Simulation summary

matlockite-type SrFCl
functional: LDA
CBM effective mass: 0.54 mₑ

stishovite (silica)
functional: r²SCAN
CBM effective mass: 0.44 mₑ
observed: SiO2 (amorphous): electron mass 0.5 m_e (film, tunnelling effective mass, thermally grown thin oxide, Fowler-Nordheim tunnelling)

tetragonal NaMn2InTe4 (space group I-42m)
functional: r²SCAN
CBM effective mass: 0.73 mₑ

rhombohedral ordered YSc0.5In0.5N2 (space group R-3m), (10-10) in-plane biaxial strain of +3%, no out-of-plane cell relaxation
functional: PBE
remark: doubtful
CBM effective mass: 0.41 mₑ

chalcopyrite MgSiN2 (space group I-42d), +1% uniaxial strain along [001]
functional: SCAN
remark: doubtful: the differences between the cells may be largely numerical noise or rounding
CBM effective mass: 0.42 mₑ

PbZrO2Se (space group P4/mmm), at 6 GPa
functional: r²SCAN
CBM effective mass: 0.14 mₑ

monoclinic TaVMoO8 (space group Cm), -3% biaxial strain parallel to (100)
functional: r²SCAN
CBM effective mass: 1.27 mₑ

Ta2O5 (space group Cmmm), +1.6% biaxial strain in the (001) plane, other dimensions held
functional: LDA
remark: doubtful
CBM effective mass: 0.39 mₑ